HfZrH4 in Imma, Ti substituting for Zr (site 2 of 2), 1 in 4 by DFT (r2SCAN) → substitution energy 0.41 eV
MoS3SeW in P3m1, trigonal, Nb on the Mo site, 1 of 4 replaced by DFT (r2SCAN) (remark: doubtful: it includes the strain energy of another functional's geometry) → substitution energy -0.49 eV